DFT results

Crystal, Space group, System, Functional, Remark, ΔEf [eV/atom]
O6RuSrTe, P312, -, r2SCAN meta-GGA, -, -1.71
ordered NbSe0.75S1.25, P3m1, -, rev-vdW-DF2, doubtful: it includes the strain energy of another functional's geometry, -1.05
Dy3GeLi3Si2, P-62m, -, MACE-MPA-0 (machine-learned potential), -, -0.64
PbPdS2Te, C2/m, -, vdW-DF-C09, doubtful: it includes the strain energy of another functional's geometry, -0.37
AuCuFePt, I-4m2, -, vdW-DF2, -, -0.02
Mn2CoMg, F-43m, -, DFT (PBEsol), doubtful, 0.23
BaCaF2, R-3m, -, MS2, doubtful: it includes the strain energy of another functional's geometry, -2.84
Mn2IrZn2PtAl2, P-4m2, -, r2SCAN meta-GGA, -, -0.52
Bi2FeO6Ti, R-3, -, DFT (PBEsol), -, -1.76
Ti3Fe2Pt, P4/mmm, -, HSE06 hybrid DFT, doubtful: it includes the strain energy of another functional's geometry, -0.26
C5Ge3Si6, R3m, -, DFT-LDA, doubtful: it includes the strain energy of another functional's geometry, 0.54
NbSSe, P-3m1, P-3m1 order with 12% unlike pairs, MACE-MPA-0 (machine-learned potential), doubtful: it includes the strain energy of another functional's geometry, -0.89
CaCrO6SnSr, F-43m, -, DFT (PBEsol), -, -2.33
SrCuSb, P4/nmm, -, r2SCAN meta-GGA, -, -0.74
In6P4SbAs, C222, -, rSCAN, doubtful: it includes the strain energy of another functional's geometry, -0.32
RhNiTi2Al4, Imm2, -, HSE06 hybrid DFT, doubtful: it includes the strain energy of another functional's geometry, -0.62
CoGe4Ni2, C2/m, -, MACE-MPA-0 (machine-learned potential), -, -0.18
TaRuPt4, F-43m, -, LAK, doubtful: it includes the strain energy of another functional's geometry, -0.10
Hg2Mg5S7, I-4m2, -, HSE06 hybrid DFT, -, -1.19
AuCuIn2, P-6m2, -, BEEF-vdW, -, 0.04
CoPt6Si7, P4/mmm, -, DFT (PBEsol), -, -0.31
IrO12Y6, R-3, -, DFT (PBEsol), -, -3.10
B2FeIrLu, I-4m2, -, DFT-LDA, -, -0.63
AlSnO3, P-31m, -, RPA@r2SCAN, -, -2.44
CdPb2SnTe4, Cccm, -, LAK, doubtful: it includes the strain energy of another functional's geometry, -0.35
NbO6Pb2Sn, P4/mmm, -, r2SCAN meta-GGA, -, -1.88
Fe7Hf2, C2/m, -, r2SCAN meta-GGA, doubtful: it includes the strain energy of another functional's geometry, -0.13
Cr3Sb2V3, R32, -, r2SCAN meta-GGA, "doubtful: a missing or small moment may come from starting with too little spin, or none", 0.05
Br3PbRb, R-3c, -, HSE06 hybrid DFT, -, -1.42
InSc2Se4Tl, P2/m, -, DFT (PBEsol), -, -1.21
AlRe2V3, P4/mmm, -, PET-OMat-S (machine-learned potential), -, -0.28
Hf3Sn, Pm-3m, -, DFT (PBEsol), -, -0.30